* Ca2CuSbO4 in P4/mmm, at 10 GPa: GGA-PBE density of states within about 0.2 eV of the Fermi energy 0.195 states/eV per atom
* CoNiSi4 in No. 123: r²SCAN density of states within about 0.2 eV of the Fermi energy 0.179 states/eV per atom